First-principles data

Crystal & Space group & Theory & B$_0$ [GPa] \\
\hline
CdBeSSe & #160 & PET-OMat-S (machine-learned potential) & 58 \\